1. reaction Ir(cyclo[CH2CHCHCHCHCH])(MeCp)* → Ir(MeCp)* + cyclo[CH2CHCHCHCHCH]* on Ir(211): r2SCAN+rVV10//rev-vdW-DF2 (remark: this method puts whole depositions too far uphill; a pose with a barely broken bond is lower) energy change of the surface reaction, each species adsorbed on its own -0.79 eV
2. non-crystalline Al2O3 with 7.2 surface OH groups per square nanometer, reaction O-H* + Hf(NMe2)4 → O-Hf(NMe2)3* + HNMe2 (Hf(NMe2)4 = tetrakis(dimethylamido)hafnium) at a full inhibitor layer of acetylacetone (enol) (bound by Hacac + OH* → C5H7O2* + H2O; 3.6 per nm²), less one molecule per cell,, 1.11 nm² cell: optB88-vdW//r2SCAN+rVV10 (remark: not checked against measurements; one patch of a glass that a learned potential made; the slab has a lower form) ΔEr for forming the adsorbed products from the non-interacting reactants 0.15 eV